First-principles data

DFT (r2SCAN) run on Co at the Cu Σ3 (112)[1-10] symmetric tilt GB (fcc), substitutional at the most compressed Cu site, one solute per 0.63 nm² (remark: this method missed its lab check) finished: E_seg vs. substitutional solute in bulk Cu (E_seg < 0: segregation favored) = 0.09 eV